Crystal, Symmetry, System, experiment, Theory, Remark, Result
AlInS3, No. 155, -, -, PBE+D3, -, formation energy per atom -0.88 eV per atom
Co4HfSi4Zr, No. 65, -, -, DFT-PBEsol, -, electronic density of states near the Fermi level (within about 0.2 eV) 0.521 states/eV per atom
CoFeSe2, No. 115, -, -, rev-vdW-DF2, -, avg. Fermi velocity v_F 3.450 10⁵ m/s
WCu, P4/mmm, -2% biaxial strain in the (001) plane, -, DFT-PBEsol, -, electronic density of states near the Fermi level (within about 0.2 eV) 0.670 states/eV per atom; avg. Fermi velocity v_F 5.629 10⁵ m/s; average in-plane stress (tensile positive) -6.391 GPa
ordered PbSe0.5Te0.5, No. 166, +2% (0001) biaxial strain, -, DFT (LDA), without LO-TO splitting, ω_max(Γ) 123 cm⁻¹
Al6As5P, No. 6, -, -, DFT (LDA), -, theoretical energy gap 1.25 eV
PbSeSnTe, No. 123, -1.5% (001) biaxial strain, -, SCAN, -, V/N 30.0 A^3/atom
Cd2O6SnZr, No. 123, -, -, DFT (LDA), doubtful: it includes the strain energy of another functional's geometry, formation energy per atom -2.01 eV per atom
NiPtSi2, No. 9, -, -, PET-OMat-S (machine-learned potential), -, V/N 13.8 A^3/atom
WS2, -, sheet, -, DFT-PBE, -, electron affinity (EA) 3.87 eV
TaPtS4, C2/m, at 1 GPa, -, PBE+D3(BJ), -, electronic density of states near the Fermi level (within about 0.2 eV) 0.554 states/eV per atom
I3Sc, No. 162, -, -, PBE+D3(BJ), -, theoretical lowest direct band-gap energy E_dir 2.058 eV
Pb2ZrTiO6, Amm2, -2% uniaxial strain along [010], -, DFT-PBE, doubtful, hole effective mass m_h* harmonically averaged over directions 0.603 m0
α-cristobalite O2Si, No. 92, -, "a = 4.96, c = 6.94 Å (α-cristobalite), density 2.26 g/cm³ (cristobalite, X-ray density, phase in fly ash sintered at 1200 C, X-ray diffraction)", DFT-PBEsol, -, lattice parameter a 5.047 Å; theoretical density 2.226 g cm⁻³; mean NN distance 1.620 Å
ordered Zn0.5Hg0.5S, No. 115, -, -, DFT-PBEsol, without LO-TO splitting, ω_max(Γ) 299 cm⁻¹
HfN2W, No. 187, -, -, r2SCAN+rVV10, -, electronic density of states near the Fermi level (within about 0.2 eV) 0.146 states/eV per atom
ordered MgS0.5Te0.5, No. 156, +2% (0001) biaxial strain, -, GLLB-SC, -, theoretical lowest direct band-gap energy E_dir 3.713 eV
Ag2Au3In2Sb3, No. 12, -, -, DFT-PBE, -, V/N 24.6 A^3/atom
MoN2Ti, No. 194, -, -, DFT-PBE, -, electronic density of states near the Fermi level (within about 0.2 eV) 0.596 states/eV per atom
MoS2Se2V, No. 156, -, -, PBE+D3(BJ), -, formation energy per atom -0.84 eV per atom
Ge2NbReSi2, No. 8, -, -, DFT-PBEsol, -, formation energy per atom -0.35 eV per atom
diopside (CaMgSi2O6), C2/c, +1% biaxial strain in the (001) plane, -, DFT (LDA), -, theoretical lowest direct band-gap energy E_dir 5.146 eV
C3Ge2, No. 160, under 4 GPa pressure, -, rVV10, -, electronic density of states near the Fermi level (within about 0.2 eV) 0.157 states/eV per atom
4H-SZn, -, -, "a = 3.82, c = 12.48 Å (4H); SZn (wurtzite, P63mc): density 4.088 g/cm³", DFT-PBE, -, theoretical density 4.006 g cm⁻³; mean NN distance 2.358 Å; lattice parameter a 3.848 Å; c 12.60 Å; minimum distance from Zn to any other atom 2.357 Å